First-principles data

1. wurtzite AlN (space group P63mc), S on N's site next to a vacancy of Al, charge 0, spin 1, about Cs symmetry, nucleus: Al with 3 N at 1.86 to 1.87 Å and 1 S at 2.25 Å, 3.83 Å from the atom with the most spin, mean of 2 alike: r2SCAN on HSE06 geometries (remark: the isotropic part lacks core polarization) isotropic ²⁷Al hyperfine coupling a 2.41 MHz, axial ²⁷Al hyperfine coupling b (A∥ = a + 2b) 0.84 MHz